Simulation summary

Na4RuO5 in C2
functional: DFT (r2SCAN)
D_calc: 3.59 g/cm^3
E_coh per atom: 3.99 eV per atom

CoO2 in I-42d
functional: r2SCAN+U
D_calc: 2.63 g/cm^3
energy relative to the most stable decomposition products: 382 meV/atom

Hf2TaC2N in P63mc
functional: DFT (r2SCAN)
D_calc: 13.62 g/cm^3
energy relative to the most stable decomposition products: 48 meV/atom
E_coh per atom: 8.05 eV per atom
density of states at the Fermi level: 0.25 per eV per atom

NiSb3O6 in P-3
functional: r2SCAN+U+rVV10
D_calc: 5.18 g/cm^3
energy relative to the most stable decomposition products: 96 meV/atom

BiAuCs2 in Cmcm
functional: DFT (r2SCAN)
D_calc: 6.03 g/cm^3
energy relative to the most stable decomposition products: 31 meV/atom
E_coh per atom: 2.28 eV per atom

AlBiO3 in P212121, no spin
functional: DFT (r2SCAN)
D_calc: 6.28 g/cm^3
E_coh per atom: 5.04 eV per atom
measured: AlBiO3 (perovskite, R3c): density 8.201 g/cm³ (from unit-cell volume)

Ba3ScInN4 in P-1
functional: DFT (r2SCAN)
D_calc: 5.67 g/cm^3
energy relative to the most stable decomposition products: 145 meV/atom
E_coh per atom: 4.37 eV per atom

WMn2O5 in Cc
functional: r2SCAN+U
D_calc: 6.47 g/cm^3
energy relative to the most stable decomposition products: 46 meV/atom

SnRhRu2Mn2 in P-3m1
functional: DFT (r2SCAN)
D_calc: 10.11 g/cm^3
energy relative to the most stable decomposition products: 40 meV/atom
E_coh per atom: 4.90 eV per atom
density of states at the Fermi level: 0.69 per eV per atom

CaZn2CoTe4 in Cm
functional: DFT (r2SCAN)
D_calc: 5.60 g/cm^3
energy relative to the most stable decomposition products: 83 meV/atom
E_coh per atom: 3.07 eV per atom
density of states at the Fermi level: 0.15 per eV per atom

In14Mg4Sb17 in I-4m2
functional: r2SCAN+rVV10
D_calc: 5.29 g/cm^3
energy relative to the most stable decomposition products: 22 meV/atom
E_coh per atom: 2.84 eV per atom
density of states at the Fermi level: 0.14 per eV per atom

Cr2Ni3O6 in C2/m
functional: r2SCAN+U
D_calc: 5.84 g/cm^3
energy relative to the most stable decomposition products: 64 meV/atom

W5Si2 in I4/mmm
functional: DFT (r2SCAN)
D_calc: 15.54 g/cm^3
energy relative to the most stable decomposition products: 246 meV/atom
E_coh per atom: 6.91 eV per atom
density of states at the Fermi level: 0.59 per eV per atom

CoB4O6F2 in P-3
functional: r2SCAN+U+rVV10
D_calc: 3.36 g/cm^3

Ni9Ge in Amm2
functional: DFT (r2SCAN)
D_calc: 9.29 g/cm^3
energy relative to the most stable decomposition products: 59 meV/atom
E_coh per atom: 4.61 eV per atom
density of states at the Fermi level: 1.45 per eV per atom

beta-Sn in I41/amd
functional: DFT (r2SCAN)
D_calc: 7.15 g/cm^3
energy relative to the most stable decomposition products: 126 meV/atom
E_coh per atom: 3.13 eV per atom
density of states at the Fermi level: 0.44 per eV per atom
measured: density 7.31 g/cm³ (white, tetragonal, 298 K), cohesive energy 3.13 eV per atom

NiTcSi2 in C2
functional: DFT (r2SCAN)
D_calc: 7.32 g/cm^3
energy relative to the most stable decomposition products: 66 meV/atom
E_coh per atom: 5.55 eV per atom
density of states at the Fermi level: 0.31 per eV per atom

CuGeC in P-3m1
functional: DFT (r2SCAN)
D_calc: 6.12 g/cm^3
energy relative to the most stable decomposition products: 346 meV/atom
E_coh per atom: 4.78 eV per atom
density of states at the Fermi level: 0.26 per eV per atom

Sn3NbTe5 in Amm2
functional: r2SCAN+rVV10
D_calc: 6.59 g/cm^3
energy relative to the most stable decomposition products: 19 meV/atom
E_coh per atom: 3.65 eV per atom
density of states at the Fermi level: 0.27 per eV per atom

CoMn3P3 in Pnma
functional: r2SCAN+rVV10
D_calc: 5.91 g/cm^3
E_coh per atom: 4.24 eV per atom
density of states at the Fermi level: 0.497 per eV per atom

PaNiAg4 in Pmmn
functional: DFT (r2SCAN)
D_calc: 11.13 g/cm^3
energy relative to the most stable decomposition products: 38 meV/atom
E_coh per atom: 3.82 eV per atom
density of states at the Fermi level: 0.50 per eV per atom

V7NbTe8 in P-3m1
functional: r2SCAN+rVV10
D_calc: 6.71 g/cm^3
energy relative to the most stable decomposition products: 45 meV/atom
E_coh per atom: 4.41 eV per atom

InNiLa2O6 in P21/c
functional: r2SCAN+U
D_calc: 7.01 g/cm^3
energy relative to the most stable decomposition products: 34 meV/atom

Pd2Ca2O5 in Pmc21
functional: DFT (r2SCAN)
D_calc: 5.56 g/cm^3
energy relative to the most stable decomposition products: 85 meV/atom
E_coh per atom: 4.69 eV per atom

TiFeCu4O6 in Cm
functional: r2SCAN+U
D_calc: 5.47 g/cm^3
energy relative to the most stable decomposition products: 39 meV/atom

CoMnAsF in P4/nmm
functional: r2SCAN+rVV10
D_calc: 6.36 g/cm^3
energy relative to the most stable decomposition products: 90 meV/atom
E_coh per atom: 4.29 eV per atom
density of states at the Fermi level: 0.27 per eV per atom

Au4NiS3 in C2/m
functional: r2SCAN+rVV10
D_calc: 7.87 g/cm^3
energy relative to the most stable decomposition products: 138 meV/atom
E_coh per atom: 3.73 eV per atom

In5Ge3 in P-3m1
functional: DFT (PBEsol)
D_calc: 6.42 g/cm^3
density of states at the Fermi level: 0.28 per eV per atom

Y2CdS4 in I-4m2
functional: r2SCAN+rVV10
D_calc: 4.35 g/cm^3
energy relative to the most stable decomposition products: 41 meV/atom
E_coh per atom: 5.11 eV per atom
measured: Y2CdS4 (spinel, Fd-3m): density 3.94 g/cm³ (X-ray density)

Si3B4 in P-1
functional: DFT (r2SCAN)
D_calc: 2.34 g/cm^3
energy relative to the most stable decomposition products: 107 meV/atom
E_coh per atom: 5.46 eV per atom
density of states at the Fermi level: 0.18 per eV per atom

TiY2BaO6 in Pnma
functional: r2SCAN+rVV10
D_calc: 5.04 g/cm^3
energy relative to the most stable decomposition products: 66 meV/atom
E_coh per atom: 6.93 eV per atom

NiY2CaO5 in Pnma
functional: r2SCAN+U
D_calc: 4.95 g/cm^3